Computed values

At the HSE06 level, La on Zn's site in ZnTe (F-43m) (remark: this charge state isn't settled) shows a La–Te nearest-neighbour bond length for charge +1 of 2.99 angstrom, a magnitude of the La displacement from its lattice site for defect charge +1 of 1.55 angstrom, a La–Zn nearest-neighbour bond length for charge 0 of 2.97 angstrom, a magnitude of the La displacement from its lattice site for defect charge 0 of 2.04 angstrom, a La–Zn nearest-neighbour bond length for charge -1 of 2.94 angstrom and a magnitude of the La displacement from its lattice site for defect charge -1 of 1.20 angstrom.